First-principles data

Compound	Space group	System	Theory	Elastic strain energy [meV/atom]	Mean in-plane stress (negative in compression) [GPa]
ordered Ta₀.₅Nb₀.₅As	Imm2	(001) biaxial strain, ε = -1.2%	PET-OMat-S (machine-learned potential)	5.020	-3.808
CaOF	C2/m	(001)-plane biaxial strain: +3.6%, cell clamped out of plane	SevenNet-0 (machine-learned potential)	16.36	5.012